compound; space group; method; calculated band gap [eV]
HgZn2S3; Fdd2; HSE06; 2.09
YCu₃Ti₄O₁₂; Im3̄; r2SCAN; 0.00
Bi₃Ta₄SbO₁₆; P2/c; HSE06; 3.98
Ta₂VSnC₂S₂; R3̄m; r2SCAN; 0.00
VMnP; P6̄2m; HSE06; 0.00
Zr₂₆Pd₂₁Cu₅Sn₂₆; R3; r2SCAN; 0.00
InSbO₄; P2₁/c; HSE06; 2.74
Cd₂SiS₄; Fd3̄m; HSE06; 1.45
Ca₂CuNbO₆; P2₁/c; HSE06; 2.44
BiHf₅Si₅BO₂₄; Imm2; HSE06; 2.46
La₂ScGaO₆; P2₁/c; HSE06; 5.92
Hf₃SnO₂(AsO₄)₄; Cm; r2SCAN; 3.85